First-principles data

1. splitting of W(C2H5)F3* into co-products WF3* and C2H5* on the (110) face of tungsten: rev-vdW-DF2 W-C separation at the saddle point for the dissociating bond 2.39 Å, TS imaginary mode frequency with a frozen slab (absolute value) 97 cm^-1, net Bader charge of the adsorbate at the transition state -1.06 e, zero-point vibrational energy correction to the forward reaction barrier -0.04 eV